Simulation summary

formula, space group, system, functional, remark, result, observed
HfZrCN, P3m1, "W substituting for Hf (W_Hf) (next to 6 C), substitution level 1/8", r²SCAN, -, a-axis lattice constant 3.199 Å; lattice constant c 10.95 Å; average distance from the dopant site to its 6 nearest neighbors 2.237 Å; relative variation of the volume per atom -1.575 %, -
V₆Mo, R3̄, "(112̄0)-oriented surface, film thickness 5.6 Å", r²SCAN, -, surface energy σ 3.2 J m⁻², -
Mg₂ZnO₃, I4/mmm, "P substituting for O (P_O) (next to 2 Mg and 4 Zn), substitution level 1/15", r²SCAN, "doubtful: the moment doesn't fit the electron count, so bands are partly filled on this k-mesh", total spin moment per cell 0.751 μB; largest local magnetic moment (spin contribution) 0.240 μB, -
CaCuIn₂, Cmcm, "Zr substituting for Ca (Zr_Ca), substitution level 1/8", GGA-PBEsol, -, energy of substitution 1.0 eV, -
Ta₂Se₃, P2₁/m, -, GGA-PBEsol, -, average volume per atom 19 Å³ per atom, -
IrAl3, P63/mmc, -, HSE, -, density of states within about 0.4 eV of the Fermi energy 0.174 states/eV per atom, -
Ti₂ZrMoSe₈, C2/m, -, rVV10, -, density of states within about 0.4 eV of the Fermi energy 0.468 states/eV per atom; spin polarization near the Fermi level 18.88 %; largest local magnetic moment (spin contribution) 1.176 μB, -
Ni₈In₂P, P4/mmm, "S substituting for P (S_P), substitution level 1/4", SG4, -, density of states within about 0.4 eV of the Fermi energy 0.815 states/eV per atom, -
NaHfZr₂O₆, Cm, -, r²SCAN, -, "crystal density 6.240 g/cc; average nearest-neighbor distance 2.087 Å; a-axis lattice constant 14.44 Å; unit-cell edge length b 3.180 Å; lattice constant c 5.572 Å; ∠(a, c) of the conventional cell 93.05 °", -
Ga₄BAs₄Sb, R3m, "(112̄0)-oriented surface, film thickness 3.9 Å", r²SCAN, -, conduction band minimum below the vacuum level 3.8 eV, -
CaZrV2O8, I-4m2, "Hf substituting for V (site 1 of 2), 1 in 6", GGA-PBEsol, -, energy of substitution 1.2 eV, -
Sn₃Ge₄, C2/m, -, r²SCAN, -, Sn–neighbour distance averaged over the 4 closest atoms 2.662 Å, -
Ti3Cu4Ge2, P-62m, -, HSE, -, density of states within about 0.2 eV of the Fermi energy 0.343 states/eV per atom, -
cinnabar-type CdTe, P3121, "Zn substituting for Cd, 1 in 12", TASK, -, computed max. energy gap near E_F 1.160 eV; computed energy gap between occupied and unoccupied states 1.160 eV, undoped CdTe (F-43m): band gap 1.44 eV (298 K)
Mg₄AgCu, I422, "(100)-oriented surface, film thickness 9.7 Å", GGA-PBEsol, doubtful, density of states within about 0.2 eV of the Fermi energy 0.405 states/eV per atom, -
SrAsH, R3m, "neutral vacant H site (Va_H), 48-atom simulation cell", AM05, -, computed max. energy gap near E_F 0.677 eV; computed energy gap between occupied and unoccupied states 0.000 eV, -